Computed values

PBEsol predicts that fluorite-type SrCl2 (Fm-3m) (+0.5% biaxial strain in the (110) plane) has a strain energy of 0.159 meV atom⁻¹ and an average in-plane normal stress (+ tensile, − compressive) of 0.275 GPa.